Simulation summary

Compound  Symmetry  System  Functional  Result
Nb4SnAuC2  C2/m  -  hybrid DFT (HSE06)  density of states within about 0.4 eV of the Fermi level 0.286 states/eV per atom
NbMo15  Pm-3m  neutral Mo vacancy (site 2 of 4), 32-atom cell  hybrid DFT (HSE06)  density of states within about 0.4 eV of the Fermi level 0.471 states/eV per atom
CaMgIn  I4/mmm  point defect H_i×, 30-atom cell  hybrid DFT (HSE06)  density of states within about 0.4 eV of the Fermi level 0.515 states/eV per atom
Hf3Rh3Ni2B  P-62m  neutral Rh-on-Hf antisite, 27-atom cell  r2SCAN+rVV10  density of states within about 0.4 eV of the Fermi level 0.422 states/eV per atom
LaN2  I4/mmm  point defect V_N×, 24-atom cell  DFT-PBEsol  density of states within about 0.4 eV of the Fermi level 0.525 states/eV per atom
Ca3In12Sn  P4/mmm  -  r2SCAN+SOC  density of states within about 0.4 eV of the Fermi level 0.456 states/eV per atom
Si7C3Ge4  Cm  -  r2SCAN+SOC  density of states within about 0.4 eV of the Fermi level 0.073 states/eV per atom
Ba2Zn4Ga3Ge  C222  point defect Al_Ga (5-fold site), 1 in 9  DFT-PBEsol  density of states within about 0.4 eV of the Fermi level 0.449 states/eV per atom
Sr3Au3Al2  P21/m  -  MS-PBEl  density of states within about 0.4 eV of the Fermi level 0.576 states/eV per atom
WMo2Cr  P4mm  point defect Re_W, 1 in 8  hybrid DFT (HSE06)  density of states within about 0.4 eV of the Fermi level 0.405 states/eV per atom
Y6In2NO  Fm-3m  point defect V_O×, 40-atom cell  DFT-PBEsol  density of states within about 0.4 eV of the Fermi level 0.525 states/eV per atom
Ti4InN2S  Amm2  -  WC  density of states within about 0.4 eV of the Fermi level 0.503 states/eV per atom
HfNbN2  P-6m2  point defect B_N (next to 3 Hf and 3 Nb), 1 in 24  SOGGA  density of states within about 0.4 eV of the Fermi level 0.285 states/eV per atom
Zr4NiCu  P4/mcc  -  DFT (r2SCAN)  density of states within about 0.4 eV of the Fermi level 1.119 states/eV per atom
Ni2Ge  P63/mmc  point defect Pb_Ge, 1 in 12  DFT-PBEsol  density of states within about 0.4 eV of the Fermi level 0.575 states/eV per atom
CaAgGa4  C2/m  -  DFT-PBEsol  density of states within about 0.4 eV of the Fermi level 0.371 states/eV per atom
Mg5Sc6Al  Cmmm  point defect V_Sc× (next to 1 Al, 7 Mg and 6 Sc), 36-atom cell  hybrid DFT (HSE06)  density of states within about 0.4 eV of the Fermi level 0.727 states/eV per atom
Nb2C  P-3m1  point defect In_Nb, 1 in 18  hybrid DFT (HSE06)  density of states within about 0.4 eV of the Fermi level 0.284 states/eV per atom
TiPt9Pd2  P4/mmm  point defect In_Pd, 1 in 4  DFT-PBEsol  density of states within about 0.4 eV of the Fermi level 0.999 states/eV per atom
FePd4Co4  C2/m  -  hybrid DFT (HSE06)  density of states within about 0.4 eV of the Fermi level 0.328 states/eV per atom; spin polarisation near the Fermi level -40.39 %; largest spin moment on one atom 3.568 μB
Sc4Au3In  R-3m  -  hybrid DFT (HSE06)  density of states within about 0.4 eV of the Fermi level 0.514 states/eV per atom
Ta2V3Sn  P63/mmc  neutral H interstitial, 36-atom cell  r2SCAN+SOC  density of states within about 0.4 eV of the Fermi level 1.000 states/eV per atom
BaNi2Cu3  Cmcm  -  DFT (r2SCAN)  density of states within about 0.4 eV of the Fermi level 0.714 states/eV per atom
ScPtGe  Pnma  point defect Pt_Ge×, 24-atom cell  DFT-PBEsol  density of states within about 0.4 eV of the Fermi level 0.489 states/eV per atom
MgNi2O4  Cmcm  point defect Co_Ni, 1 in 12  hybrid DFT (HSE06)  density of states within about 0.4 eV of the Fermi level 0.051 states/eV per atom; spin polarisation near the Fermi level 100 %; net spin moment of the cell 11 μB; largest spin moment on one atom 1.503 μB
YTiAu6  Pmm2  -  hybrid DFT (HSE06)  density of states within about 0.4 eV of the Fermi level 0.390 states/eV per atom
In2Ga2STe3  R3m  point defect Te_In× (next to 3 S and 3 Te), 32-atom cell  hybrid DFT (HSE06)  density of states within about 0.4 eV of the Fermi level 0.333 states/eV per atom
TaZrS4  P2/m  -  rVV10  density of states within about 0.4 eV of the Fermi level 0.410 states/eV per atom
Ta4CuGa  P4/mcc  point defect Ta_Cu×, 24-atom cell  DFT-PBEsol  density of states within about 0.4 eV of the Fermi level 0.675 states/eV per atom
Pd2Al  Pnma  point defect Mn_Al, 1 in 8  AM05  density of states within about 0.4 eV of the Fermi level 0.367 states/eV per atom; spin polarisation near the Fermi level 0.75 %; net spin moment of the cell 4.321 μB; largest spin moment on one atom 3.954 μB
CeY2In3  P4/mmm  -  hybrid DFT (HSE06)  density of states within about 0.4 eV of the Fermi level 0.506 states/eV per atom; spin polarisation near the Fermi level 1.09 %; largest spin moment on one atom 1.276 μB
Y2NbIr4Si3  P-4m2  point defect As_Si (5-fold site), 1 in 12  BEEF-vdW  density of states within about 0.4 eV of the Fermi level 0.581 states/eV per atom